Relaxed structures from a DFT study of O on N's site beside O on N's site in free-standing monolayer h-BN

They can include metastable forms and reference structures, such as a clean host or a free molecule. Learned potentials proposed many of the starting structures, and made any amorphous part.

A slab (B81N79O2), relaxed in HSE06:
162
Lattice="22.4557 0 0 -11.2278 19.4472 0 0 0 16" pbc="T T F"
B 8.716 15.068 7.249
N 8.702 16.494 7.208
N 11.219 16.524 7.23
B 9.95 17.187 7.171
N 9.928 18.6 7.166
B 7.48 12.932 7.347
B 9.981 12.931 7.326
N 7.469 14.365 7.306
N 9.976 14.366 7.256
B 11.224 15.089 7.276
B 7.472 17.237 7.321
O -1.2 3.759 7.376
N 7.489 10.067 7.449
B 3.745 10.812 7.448
B 6.24 10.791 7.431
B 8.739 10.779 7.419
B 11.237 10.78 7.444
N 3.737 12.249 7.441
N 6.231 12.226 7.392
N 8.732 12.215 7.353
N 11.232 12.218 7.379
B 12.477 12.945 7.4
B 4.986 12.956 7.413
N 4.979 14.394 7.412
N 12.472 14.385 7.365
B 6.227 15.099 7.36
B 13.704 15.13 7.449
N 6.224 16.537 7.381
B 12.435 17.291 7.389
N 7.477 18.672 7.431
B 8.728 19.352 7.448
B 11.093 19.375 7.384
B -2.424 4.361 7.526
B 0 4.408 7.528
N -2.47 5.797 7.52
N 0.016 5.831 7.471
N 2.502 5.8 7.528
B -1.236 6.535 7.469
B 1.265 6.532 7.484
B 3.752 6.503 7.545
N -3.732 7.938 7.546
N 3.749 7.94 7.493
N 6.243 7.918 7.533
N -1.242 7.966 7.462
N 1.256 7.964 7.458
B 4.998 8.647 7.493
B 7.493 8.629 7.512
B 9.993 8.623 7.53
B -2.494 8.673 7.501
B 0.006 8.681 7.456
B 2.505 8.67 7.465
N -4.989 10.093 7.544
N -2.499 10.111 7.504
N -0.002 10.116 7.464
N 2.496 10.105 7.453
N 4.991 10.083 7.454
N 9.989 10.061 7.458
N 12.487 10.063 7.497
N 14.98 10.073 7.539
B -6.238 10.809 7.538
B -3.748 10.825 7.529
B -1.252 10.833 7.491
B 1.247 10.829 7.463
B 13.731 10.79 7.5
N 13.725 12.232 7.465
N -6.245 12.253 7.531
N -3.754 12.266 7.542
N -1.257 12.271 7.515
N 1.241 12.266 7.48
B -2.508 12.989 7.547
B -0.008 12.987 7.515
B 2.491 12.977 7.471
B 14.962 12.969 7.5
N -7.503 14.414 7.509
N 2.487 14.415 7.498
B 3.738 15.126 7.477
N -8.769 16.578 7.487
N 3.741 16.566 7.527
B 4.993 17.277 7.502
N -10.063 18.745 7.494
N 17.512 5.741 7.637
N 4.988 5.768 7.623
B -3.722 6.497 7.572
B 6.241 6.479 7.605
B 8.742 6.469 7.628
B 11.248 6.464 7.641
B 16.256 6.463 7.639
N 8.742 7.907 7.555
N 11.244 7.903 7.576
N 13.744 7.904 7.597
N 16.24 7.909 7.595
B 12.493 8.623 7.557
B 14.989 8.629 7.578
B -4.981 8.65 7.562
B -5.004 12.984 7.551
N -5.012 14.427 7.582
N -2.513 14.429 7.587
N -0.012 14.426 7.554
B -6.264 15.148 7.575
B -3.765 15.148 7.615
B -1.262 15.146 7.599
B 1.24 15.14 7.553
N -6.279 16.592 7.637
N 1.242 16.578 7.606
B -7.537 17.314 7.625
B 2.496 17.291 7.603
N 5.01 18.717 7.6
B 6.268 19.425 7.601
B 9.97 0.006 7.744
B 12.485 0.002 7.712
N 12.501 1.44 7.744
N 15.029 1.433 7.727
N 17.575 1.418 7.725
B 13.768 2.15 7.741
B 16.306 2.138 7.735
N 8.733 3.599 7.75
N 11.248 3.595 7.74
N 13.767 3.589 7.739
N 16.293 3.581 7.739
N 18.833 3.569 7.687
N 1.232 3.682 7.719
B 4.974 4.329 7.726
B 7.48 4.318 7.727
B 9.992 4.311 7.721
B 12.508 4.306 7.721
B 15.028 4.3 7.722
B 17.553 4.29 7.692
B 2.489 4.37 7.659
N 9.994 5.75 7.668
N 12.502 5.746 7.676
N 15.009 5.742 7.678
N 7.488 5.756 7.658
B 13.754 6.462 7.652
N -3.772 16.589 7.673
N -1.264 16.585 7.653
B -5.028 17.308 7.699
B -2.517 17.303 7.694
B -0.008 17.299 7.659
N -2.518 18.742 7.745
N -0.003 18.737 7.71
N 2.508 18.73 7.669
B 3.768 19.441 7.673
B 2.39 0.035 7.78
B 4.928 0.017 7.806
B 7.452 0.011 7.777
N 20.125 1.301 7.813
N 9.979 1.445 7.766
N 4.93 1.459 7.844
N 7.457 1.45 7.796
B 18.884 2.106 7.77
B 6.199 2.167 7.806
B 8.721 2.161 7.775
B 11.243 2.156 7.754
N 3.714 3.622 7.784
N 6.221 3.607 7.768
N -5.038 18.747 7.772
N -7.567 18.76 7.753
B 3.67 2.18 7.882
B 21.614 1.365 7.98
N 2.384 1.48 8.015
B 1.197 2.326 8.191
O -0.02 2.043 8.834

A slab (B81N79O2, charge -1, net moment 1 μB), relaxed in r2SCAN+rVV10:
162
Lattice="22.4948 0 0 -11.2474 19.4811 0 0 0 16" pbc="T T F"
B 8.739 15.12 7.132
N 8.726 16.544 7.102
B 9.98 17.265 7.121
N 9.96 18.665 7.144
O -1.23 3.759 7.168
N 0.005 5.832 7.206
N 2.494 5.791 7.249
B 1.256 6.527 7.214
N 3.749 7.944 7.246
N 1.253 7.971 7.213
B 2.503 8.676 7.224
N 2.499 10.119 7.231
N 4.998 10.098 7.235
B 3.75 10.829 7.234
B 6.249 10.811 7.236
N 8.749 12.243 7.211
N 3.744 12.271 7.248
N 6.244 12.252 7.211
B 4.997 12.984 7.232
B 7.496 12.967 7.189
B 10.001 12.968 7.22
N 4.991 14.424 7.246
N 7.487 14.402 7.156
N 9.997 14.402 7.164
B 6.244 15.139 7.207
B 11.247 15.138 7.24
N 6.239 16.577 7.243
N 11.244 16.566 7.229
B 7.497 17.291 7.209
B -0.012 4.392 7.251
B -1.242 6.537 7.287
B 3.742 6.496 7.296
N 6.248 7.927 7.325
N -1.248 7.977 7.298
B 7.5 8.643 7.331
B 0.003 8.689 7.258
B 4.999 8.654 7.266
N -0.002 10.131 7.287
N 7.5 10.085 7.269
N 10.004 10.081 7.332
B 1.249 10.844 7.27
B 8.752 10.804 7.269
N 11.252 12.246 7.298
N 1.245 12.286 7.307
B 2.497 13 7.297
N 2.494 14.441 7.346
N 12.496 14.416 7.347
B 3.748 15.157 7.326
N 7.498 18.723 7.339
N 1.208 3.655 7.389
B 2.461 4.342 7.39
B -2.433 4.361 7.406
N -2.479 5.809 7.402
N 4.987 5.769 7.408
B 6.24 6.482 7.413
N 8.753 7.92 7.404
B 10.006 8.64 7.405
B -2.497 8.684 7.39
N -2.501 10.127 7.403
N 12.506 10.084 7.428
B -1.253 10.848 7.358
B 11.255 10.806 7.351
N -1.256 12.29 7.397
N 13.749 12.257 7.433
B -0.005 13.008 7.377
B 12.498 12.978 7.358
N -0.008 14.449 7.437
B 1.246 15.166 7.428
N 3.749 16.597 7.397
B 5.008 17.314 7.379
B 12.462 17.334 7.443
B 8.766 19.415 7.416
B 4.961 4.324 7.55
N 7.494 5.763 7.508
B -3.726 6.506 7.498
B 8.749 6.478 7.494
N 11.26 7.919 7.481
N 13.765 7.92 7.546
N -3.738 7.954 7.473
B 12.512 8.641 7.485
B 15.015 8.646 7.537
B -4.988 8.665 7.513
N -4.996 10.111 7.498
N 15.005 10.093 7.503
B -6.247 10.828 7.504
B -3.752 10.842 7.463
B 13.754 10.814 7.455
N -6.253 12.273 7.508
N -3.756 12.285 7.485
B -5.009 13.005 7.521
B -2.508 13.009 7.467
B 14.99 12.995 7.485
N -7.511 14.437 7.513
N -2.511 14.451 7.523
B -1.259 15.171 7.518
B 13.73 15.163 7.459
N -8.775 16.602 7.524
N 1.247 16.606 7.505
B 2.506 17.322 7.499
N 5.02 18.752 7.504
B 11.124 19.446 7.537
B 6.29 19.466 7.518
N 3.704 3.619 7.59
N 6.222 3.611 7.649
N 18.865 3.582 7.639
B 7.481 4.321 7.612
B 10.003 4.318 7.648
N 10.006 5.76 7.571
N 12.52 5.758 7.62
N 15.034 5.755 7.646
N 17.542 5.755 7.596
B 11.263 6.476 7.558
B 13.777 6.474 7.606
B 16.286 6.474 7.603
N 16.267 7.926 7.559
N -5.014 14.448 7.566
B -6.27 15.172 7.58
B -3.765 15.172 7.583
N -1.26 16.611 7.592
B -0.003 17.327 7.588
N -10.064 18.764 7.601
N 2.514 18.762 7.591
B 3.781 19.476 7.598
B 9.99 0.005 7.709
B 12.511 0.001 7.657
N 9.997 1.447 7.731
N 12.523 1.443 7.704
N 15.056 1.436 7.677
N 17.608 1.423 7.67
B 16.345 2.14 7.692
B 18.948 2.103 7.735
B 6.199 2.167 7.733
B 8.732 2.163 7.725
B 11.262 2.159 7.714
B 13.796 2.153 7.7
N 8.742 3.606 7.674
N 11.264 3.602 7.691
N 13.79 3.597 7.704
N 16.321 3.59 7.712
B 12.528 4.314 7.675
B 15.058 4.307 7.692
B 17.592 4.295 7.656
N -6.279 16.614 7.656
N -3.769 16.613 7.655
B -7.544 17.343 7.659
B -5.03 17.335 7.7
B -2.516 17.331 7.66
N -2.516 18.772 7.719
N 0.001 18.768 7.66
B 2.399 0.031 7.799
B 4.938 0.014 7.79
B 7.467 0.009 7.753
N 20.174 1.318 7.825
N 4.936 1.459 7.783
N 7.47 1.452 7.753
B 3.652 2.174 7.769
N -7.562 18.783 7.775
N -5.037 18.776 7.764
N 2.384 1.484 7.921
B 1.116 2.304 7.984
B -0.754 1.372 8.087
O 0.042 2.207 8.898

A slab (B81N79O2, charge -2), relaxed in r2SCAN+rVV10:
162
Lattice="22.4948 0 0 -11.2474 19.4811 0 0 0 16" pbc="T T F"
N 8.718 16.527 7.229
N 11.239 16.557 7.245
B 9.968 17.225 7.18
N 9.946 18.638 7.153
N 9.994 14.394 7.303
B 8.733 15.099 7.291
B 11.244 15.12 7.31
B 7.486 17.27 7.341
O -1.203 3.762 7.386
N 8.749 12.24 7.422
N 11.253 12.243 7.439
B 7.494 12.958 7.417
B 10 12.958 7.386
N 7.484 14.394 7.365
N 12.494 14.413 7.407
B 6.24 15.127 7.417
N 6.236 16.568 7.422
B 12.458 17.326 7.403
N 7.491 18.709 7.434
B 8.745 19.39 7.444
B 11.115 19.425 7.367
B -2.429 4.369 7.538
B 0 4.414 7.524
N -2.473 5.808 7.531
N 0.016 5.84 7.461
N 2.507 5.809 7.528
B -1.237 6.546 7.473
B 1.268 6.543 7.483
N -1.243 7.98 7.477
N 1.259 7.978 7.473
N 3.756 7.955 7.527
B -2.497 8.689 7.527
B 0.007 8.697 7.478
B 2.51 8.686 7.498
B 5.007 8.663 7.544
N -2.501 10.13 7.542
N 0 10.134 7.503
N 2.501 10.124 7.504
N 5.001 10.103 7.519
N 7.503 10.087 7.521
N 10.007 10.081 7.527
B 1.251 10.848 7.514
B 3.753 10.832 7.511
B 6.252 10.812 7.503
B 8.755 10.802 7.49
B 11.257 10.802 7.508
B -1.253 10.852 7.534
N 1.245 12.288 7.543
N 3.745 12.272 7.514
N 6.244 12.25 7.468
N 13.749 12.257 7.518
B 2.496 13 7.541
B 4.996 12.98 7.486
B 12.499 12.971 7.453
B 14.989 12.994 7.549
N 4.99 14.42 7.481
B 3.746 15.154 7.541
B 13.728 15.16 7.484
N -8.783 16.609 7.511
B 5.003 17.308 7.546
N -10.078 18.783 7.497
N 4.998 5.779 7.649
B -3.726 6.51 7.594
B 3.759 6.515 7.564
B 6.253 6.492 7.646
N 6.254 7.934 7.586
N 8.758 7.924 7.617
N 11.264 7.92 7.637
N 16.269 7.926 7.639
N -3.737 7.954 7.574
B 7.507 8.647 7.575
B 10.011 8.641 7.595
B 12.515 8.641 7.617
B 15.016 8.647 7.628
B -4.989 8.667 7.601
N -4.996 10.112 7.588
N 12.509 10.084 7.559
N 15.007 10.093 7.592
B -6.247 10.83 7.587
B -3.753 10.845 7.574
B 13.755 10.812 7.556
N -6.254 12.276 7.58
N -3.759 12.289 7.592
N -1.258 12.293 7.569
B -5.011 13.008 7.6
B -2.51 13.013 7.6
B -0.007 13.011 7.575
N -7.515 14.442 7.551
N 2.493 14.441 7.568
N -5.019 14.454 7.629
N -2.515 14.455 7.642
N -0.01 14.452 7.618
B -6.273 15.175 7.616
B 1.244 15.167 7.618
N 3.749 16.596 7.582
B -7.548 17.346 7.648
N 5.019 18.751 7.633
B 6.281 19.461 7.616
N 17.606 1.423 7.74
N 18.866 3.578 7.702
N 1.233 3.687 7.709
B 4.983 4.338 7.744
B 17.585 4.299 7.716
B 2.493 4.376 7.658
N 7.502 5.768 7.702
N 10.012 5.762 7.72
N 12.524 5.758 7.728
N 15.036 5.755 7.721
N 17.544 5.754 7.666
B 8.758 6.483 7.681
B 11.268 6.478 7.696
B 13.778 6.476 7.702
B 16.285 6.476 7.677
N 13.769 7.92 7.652
B -3.769 15.176 7.664
B -1.263 15.173 7.657
N -6.288 16.622 7.671
N -3.777 16.619 7.718
N -1.264 16.615 7.708
N 1.246 16.608 7.666
B -5.035 17.339 7.737
B -2.52 17.334 7.741
B -0.007 17.33 7.714
B 2.502 17.322 7.657
N 2.514 18.764 7.715
B 3.776 19.477 7.711
B 2.395 0.036 7.789
B 4.938 0.019 7.826
B 7.466 0.013 7.812
B 9.989 0.008 7.789
B 12.508 0.003 7.758
N 20.163 1.307 7.811
N 9.998 1.449 7.808
N 12.524 1.445 7.787
N 15.056 1.438 7.761
N 7.472 1.454 7.828
B 16.336 2.144 7.761
B 18.922 2.111 7.779
B 6.211 2.173 7.831
B 8.738 2.166 7.812
B 11.263 2.161 7.797
B 13.793 2.155 7.78
N 3.72 3.629 7.79
N 6.232 3.614 7.794
N 8.749 3.608 7.79
N 11.268 3.603 7.785
N 13.792 3.598 7.78
N 16.322 3.589 7.769
B 7.494 4.327 7.764
B 10.01 4.321 7.767
B 12.53 4.316 7.766
B 15.055 4.31 7.76
N -7.577 18.794 7.769
N -5.045 18.781 7.804
N -2.521 18.776 7.788
N -0.001 18.771 7.76
N 4.94 1.462 7.861
B 3.677 2.184 7.89
B 21.664 1.374 7.965
N 2.39 1.484 8.019
B 1.196 2.327 8.186
O -0.015 2.043 8.847

A slab (B81N79O2, charge -2), relaxed in HSE06:
162
Lattice="22.4557 0 0 -11.2278 19.4472 0 0 0 16" pbc="T T F"
N 8.702 16.495 7.223
N 11.219 16.525 7.245
B 9.951 17.188 7.179
N 9.928 18.601 7.161
N 7.47 14.366 7.349
N 9.976 14.367 7.294
B 8.717 15.069 7.281
B 11.224 15.09 7.306
B 7.472 17.238 7.338
O -1.2 3.76 7.386
N 6.232 12.228 7.448
N 8.733 12.217 7.407
N 11.233 12.22 7.431
B 7.481 12.934 7.399
B 9.982 12.932 7.375
B 12.477 12.946 7.448
N 12.473 14.386 7.403
B 6.228 15.099 7.402
N 6.225 16.538 7.413
B 12.436 17.292 7.403
N 7.478 18.674 7.437
B 8.729 19.353 7.448
B 11.094 19.378 7.381
B -2.424 4.363 7.54
B 0 4.409 7.535
N -2.469 5.798 7.537
N 0.016 5.832 7.48
N 2.503 5.8 7.54
B -1.235 6.536 7.485
B 1.265 6.533 7.497
N 3.749 7.941 7.523
N -1.242 7.967 7.485
N 1.256 7.965 7.479
B 4.999 8.648 7.534
B -2.493 8.674 7.532
B 0.006 8.682 7.483
B 2.505 8.671 7.495
N -2.498 10.112 7.543
N -0.001 10.117 7.501
N 2.497 10.106 7.495
N 4.992 10.085 7.503
N 7.49 10.068 7.505
N 9.989 10.062 7.516
B -1.252 10.834 7.533
B 1.248 10.829 7.507
B 3.746 10.813 7.497
B 6.241 10.792 7.485
B 8.739 10.781 7.476
B 11.237 10.781 7.5
N 13.725 12.234 7.515
N 1.242 12.267 7.532
N 3.738 12.25 7.497
B 2.492 12.978 7.527
B 4.987 12.957 7.468
B 14.963 12.97 7.547
N 4.98 14.395 7.464
B 3.738 15.127 7.53
B 13.704 15.131 7.483
N -8.769 16.579 7.511
B 4.994 17.277 7.539
N -10.062 18.747 7.5
N 4.989 5.769 7.649
B -3.721 6.499 7.598
B 3.752 6.504 7.567
B 6.242 6.48 7.641
N -3.731 7.939 7.578
N 6.243 7.919 7.576
N 8.743 7.909 7.608
N 11.244 7.905 7.631
N 13.745 7.905 7.648
N 16.24 7.911 7.638
B 7.494 8.631 7.563
B 9.993 8.624 7.586
B 12.493 8.624 7.611
B 14.989 8.63 7.626
B -4.981 8.651 7.603
N -4.988 10.094 7.589
N 12.487 10.065 7.553
N 14.98 10.074 7.59
B -6.237 10.81 7.587
B -3.748 10.826 7.574
B 13.731 10.791 7.552
N -6.244 12.254 7.58
N -3.753 12.267 7.591
N -1.257 12.272 7.564
B -5.003 12.985 7.6
B -2.507 12.99 7.597
B -0.007 12.988 7.567
N -7.502 14.416 7.55
N -5.012 14.428 7.629
N -2.512 14.43 7.639
N -0.011 14.427 7.611
N 2.488 14.416 7.556
B -6.264 15.148 7.616
B 1.241 15.14 7.61
N 3.742 16.567 7.575
B -7.536 17.315 7.65
N 5.011 18.718 7.631
B 6.269 19.426 7.619
N 17.576 1.419 7.744
N 18.833 3.571 7.703
N 1.232 3.683 7.725
B 4.975 4.33 7.747
B 17.554 4.291 7.717
B 2.49 4.371 7.669
N 12.502 5.747 7.726
N 15.01 5.743 7.72
N 17.513 5.743 7.667
N 7.489 5.757 7.698
N 9.994 5.751 7.717
B 8.743 6.471 7.675
B 11.248 6.466 7.693
B 13.754 6.464 7.7
B 16.256 6.464 7.677
B -3.764 15.149 7.663
B -1.261 15.147 7.653
N -6.279 16.593 7.672
N -3.771 16.59 7.718
N -1.263 16.586 7.706
N 1.243 16.579 7.662
B -5.027 17.308 7.737
B -2.517 17.304 7.741
B -0.008 17.299 7.712
B 2.497 17.292 7.654
N 2.509 18.731 7.715
B 3.769 19.442 7.711
B 2.39 0.036 7.79
B 4.928 0.019 7.829
B 7.452 0.012 7.814
B 9.971 0.007 7.791
B 12.486 0.003 7.76
N 20.126 1.302 7.815
N 9.98 1.446 7.811
N 12.502 1.441 7.79
N 15.03 1.434 7.764
N 7.458 1.451 7.831
B 16.306 2.139 7.764
B 18.885 2.107 7.782
B 6.2 2.168 7.833
B 8.722 2.162 7.814
B 11.243 2.157 7.8
B 13.768 2.151 7.783
N 3.714 3.623 7.797
N 6.221 3.608 7.795
N 8.733 3.6 7.79
N 11.249 3.596 7.787
N 13.768 3.59 7.782
N 16.294 3.582 7.77
B 7.481 4.319 7.763
B 9.992 4.312 7.767
B 12.508 4.307 7.767
B 15.028 4.301 7.76
N -5.038 18.749 7.805
N -2.517 18.743 7.789
N -0.002 18.738 7.761
N -7.566 18.761 7.771
N 4.93 1.46 7.864
B 3.671 2.181 7.895
B 21.615 1.367 7.978
N 2.385 1.481 8.024
B 1.197 2.326 8.196
O -0.02 2.04 8.839

A slab (B81N79O2, charge +1, net moment 1 μB), relaxed in HSE06:
162
Lattice="22.4557 0 0 -11.2278 19.4472 0 0 0 16" pbc="T T F"
B 11.237 19.33 7.606
N -9.974 18.708 7.993
N 9.98 18.709 7.976
N 11.231 16.553 8.093
B 9.983 17.267 8.089
B 12.481 17.269 8.102
B -8.75 19.423 8.14
B 8.761 19.417 8.12
N 2.457 1.441 8.225
N 17.492 1.444 8.244
N 20.005 1.455 8.204
B 18.724 2.154 8.24
B 8.736 6.481 8.249
B 11.229 6.48 8.248
N 6.239 7.921 8.246
N 8.735 7.919 8.238
N 11.23 7.919 8.238
N 13.726 7.919 8.245
B 4.998 8.647 8.246
B 7.49 8.642 8.237
B 9.983 8.64 8.233
B 12.476 8.641 8.237
B 14.969 8.643 8.248
N 2.498 10.084 8.246
N 4.993 10.083 8.236
N 7.488 10.08 8.229
N 9.983 10.079 8.225
N 12.478 10.079 8.23
N 14.973 10.08 8.243
B -6.238 10.804 8.247
B 1.253 10.81 8.247
B 3.749 10.807 8.238
B 6.243 10.803 8.23
B 8.736 10.8 8.223
B 11.23 10.799 8.223
B 13.724 10.801 8.235
N -6.235 12.241 8.246
N -1.244 12.245 8.249
N 1.251 12.246 8.242
N 3.747 12.245 8.235
N 6.241 12.242 8.227
N 8.735 12.239 8.217
N 11.231 12.238 8.213
N 13.726 12.239 8.231
B -7.484 12.961 8.239
B 0.004 12.968 8.247
B 2.501 12.968 8.24
B 4.996 12.965 8.232
B 7.49 12.96 8.221
B 9.983 12.957 8.207
B 12.478 12.958 8.214
N -7.483 14.401 8.238
N 2.5 14.407 8.244
N 4.996 14.406 8.234
N 7.489 14.401 8.218
N 9.983 14.397 8.187
N 12.478 14.397 8.196
B -6.237 15.123 8.249
B 3.749 15.126 8.243
B 6.244 15.122 8.226
B 8.737 15.115 8.195
B 11.231 15.114 8.16
B 13.725 15.116 8.212
N -8.731 16.558 8.196
N -6.239 16.565 8.249
N 6.247 16.567 8.227
N 8.737 16.558 8.176
B -7.488 17.28 8.22
B 4.999 17.284 8.245
B 7.495 17.278 8.198
N -7.497 18.727 8.224
N 7.506 18.731 8.203
B 6.254 19.44 8.238
B 7.481 -0.001 8.277
B 9.981 0 8.276
B 12.481 0 8.272
B 14.981 -0.001 8.264
N 4.971 1.442 8.258
N 7.477 1.441 8.276
N 9.98 1.441 8.276
N 12.483 1.442 8.273
N 14.986 1.443 8.267
B 21.211 2.148 8.304
B 1.263 2.186 8.306
B 3.731 2.158 8.254
B 6.231 2.159 8.269
B 8.731 2.16 8.274
B 11.23 2.16 8.272
B 13.729 2.16 8.27
B 16.227 2.16 8.261
O -1.244 3.616 8.32
N 1.234 3.615 8.323
N 3.731 3.601 8.281
N 6.231 3.6 8.27
N 8.731 3.6 8.268
N 11.231 3.6 8.266
N 13.731 3.601 8.267
N 16.232 3.601 8.269
N 18.736 3.6 8.278
B 2.512 4.339 8.296
B 4.993 4.323 8.274
B 7.486 4.32 8.266
B 9.982 4.32 8.262
B 12.477 4.32 8.262
B 14.972 4.322 8.266
B 17.46 4.328 8.275
B 0.042 4.365 8.322
B 19.917 4.358 8.293
N -2.485 5.76 8.291
N -0.006 5.763 8.306
N 2.495 5.768 8.289
N 4.989 5.761 8.27
N 7.485 5.76 8.257
N 9.982 5.759 8.252
N 12.479 5.759 8.254
N 14.976 5.76 8.262
N 17.473 5.76 8.275
B -1.247 6.505 8.292
B 1.263 6.499 8.29
B 3.755 6.492 8.272
B 6.243 6.483 8.257
B 13.722 6.482 8.254
B 16.214 6.486 8.264
B 18.703 6.494 8.277
N -3.739 7.921 8.267
N -1.245 7.924 8.276
N 1.249 7.924 8.273
N 3.745 7.925 8.258
N 16.222 7.92 8.257
B -4.994 8.647 8.258
B -2.497 8.653 8.266
B 0.006 8.654 8.267
B 2.504 8.651 8.258
N -4.987 10.081 8.252
N -2.493 10.083 8.255
N 0.003 10.084 8.254
B -3.743 10.808 8.252
B -1.245 10.81 8.252
N -3.74 12.244 8.251
B -4.989 12.965 8.251
B -2.493 12.968 8.252
N -4.989 14.404 8.256
N -2.493 14.406 8.257
N 0.004 14.407 8.251
B -3.742 15.127 8.261
B -1.245 15.128 8.259
B 1.252 15.128 8.252
N -3.743 16.568 8.269
N -1.245 16.568 8.267
N 1.253 16.569 8.26
N 3.751 16.569 8.251
B -4.992 17.285 8.265
B -2.495 17.287 8.272
B 0.004 17.288 8.267
B 2.502 17.287 8.26
N -4.998 18.729 8.273
N -2.497 18.729 8.278
N 0.004 18.729 8.273
N 2.506 18.73 8.267
N 5.007 18.73 8.255
B -6.247 19.443 8.256
O -0.012 1.556 8.394

A slab (B81N79O2), relaxed in HSE06:
162
Lattice="22.4557 0 0 -11.2278 19.4472 0 0 0 16" pbc="T T F"
B 9.948 17.186 7.214
N 9.925 18.597 7.195
O -1.203 3.758 7.33
N 9.975 14.366 7.3
B 8.716 15.068 7.306
B 11.223 15.089 7.308
N 8.701 16.493 7.27
N 11.217 16.524 7.261
N 0.015 5.831 7.397
N 2.503 5.8 7.444
B -1.236 6.535 7.41
B 1.265 6.533 7.405
N 3.749 7.94 7.425
N -1.243 7.967 7.405
N 1.256 7.964 7.385
B 4.998 8.647 7.443
B 0.005 8.682 7.396
B 2.505 8.67 7.402
N -0.002 10.117 7.418
N 2.496 10.106 7.411
N 4.991 10.084 7.426
N 7.489 10.067 7.438
B 1.247 10.829 7.428
B 3.745 10.813 7.425
B 6.24 10.791 7.425
B 8.739 10.78 7.424
B 11.237 10.781 7.447
N 3.737 12.249 7.444
N 6.231 12.227 7.413
N 8.732 12.216 7.379
N 11.233 12.219 7.396
B 7.48 12.933 7.384
B 9.981 12.932 7.356
B 12.477 12.946 7.413
B 4.986 12.956 7.437
N 7.469 14.365 7.363
N 12.472 14.386 7.382
B 6.228 15.099 7.419
N 6.225 16.536 7.449
B 7.472 17.236 7.385
B 12.435 17.291 7.397
B 11.091 19.376 7.388
B -2.425 4.362 7.49
B -0.001 4.409 7.463
N -2.47 5.798 7.476
B -3.721 6.499 7.539
B 3.752 6.503 7.468
B 6.242 6.479 7.545
N -3.731 7.939 7.511
N 6.243 7.918 7.483
N 8.743 7.908 7.525
B 7.494 8.629 7.481
B 9.993 8.623 7.513
B 12.493 8.624 7.545
B -4.981 8.651 7.537
B -2.494 8.674 7.458
N -4.988 10.094 7.52
N -2.498 10.112 7.467
N 9.989 10.061 7.455
N 12.487 10.064 7.493
N 14.98 10.074 7.527
B -6.237 10.81 7.522
B -3.748 10.826 7.502
B -1.252 10.833 7.456
B 13.731 10.791 7.495
N 13.725 12.233 7.465
N -6.244 12.254 7.517
N -3.753 12.267 7.521
N -1.257 12.272 7.492
N 1.241 12.266 7.466
B -5.003 12.986 7.535
B -2.507 12.99 7.529
B -0.008 12.988 7.503
B 2.491 12.977 7.476
B 14.963 12.97 7.494
N -7.502 14.415 7.504
N 2.487 14.415 7.522
N 4.979 14.393 7.459
B 3.738 15.126 7.518
B 13.704 15.131 7.453
N -8.769 16.578 7.486
N -10.063 18.746 7.489
N 7.478 18.672 7.482
B 8.728 19.353 7.478
N 1.233 3.684 7.648
B 2.49 4.371 7.582
N 17.513 5.743 7.617
N 4.989 5.768 7.55
N 7.489 5.757 7.605
N 9.994 5.75 7.636
B 8.743 6.47 7.589
B 11.248 6.465 7.619
B 13.754 6.463 7.638
B 16.256 6.464 7.622
N 11.244 7.904 7.558
N 13.745 7.905 7.584
N 16.24 7.911 7.577
B 14.989 8.63 7.564
N -5.012 14.429 7.568
N -2.512 14.43 7.576
N -0.011 14.426 7.557
B -6.264 15.149 7.564
B -3.764 15.15 7.602
B -1.262 15.147 7.597
B 1.24 15.14 7.571
N -6.279 16.594 7.622
N 1.242 16.579 7.631
N 3.741 16.566 7.576
B -7.536 17.316 7.612
B 2.497 17.291 7.639
B 4.993 17.277 7.559
N 5.01 18.718 7.648
B 6.269 19.426 7.641
B 9.971 0.008 7.738
B 12.485 0.003 7.727
N 12.502 1.442 7.749
N 15.029 1.435 7.746
N 17.575 1.421 7.744
B 16.306 2.141 7.747
B 8.722 2.162 7.744
B 11.243 2.157 7.744
B 13.768 2.151 7.747
N 3.715 3.624 7.713
N 6.221 3.608 7.709
N 8.733 3.6 7.711
N 11.248 3.596 7.722
N 13.768 3.591 7.734
N 16.294 3.583 7.736
N 18.833 3.573 7.671
B 4.975 4.33 7.657
B 7.481 4.318 7.676
B 9.992 4.312 7.691
B 12.508 4.307 7.708
B 15.028 4.302 7.716
B 17.554 4.292 7.679
N 12.502 5.747 7.66
N 15.01 5.744 7.666
N -3.771 16.59 7.661
N -1.263 16.586 7.655
B -5.027 17.309 7.682
B -2.517 17.304 7.686
B -0.008 17.299 7.671
N -5.037 18.749 7.747
N -2.518 18.743 7.733
N -0.002 18.738 7.719
N 2.508 18.731 7.7
N -7.566 18.763 7.729
B 3.768 19.442 7.706
B 2.392 0.039 7.756
B 4.929 0.02 7.774
B 7.452 0.013 7.753
N 20.127 1.308 7.817
N 9.98 1.446 7.751
N 4.931 1.461 7.798
N 7.458 1.452 7.762
B 18.885 2.111 7.771
B 3.672 2.183 7.828
B 6.2 2.169 7.759
B 21.617 1.375 7.968
N 2.387 1.486 7.973
B 1.201 2.336 8.144
O -0.01 2.066 8.805
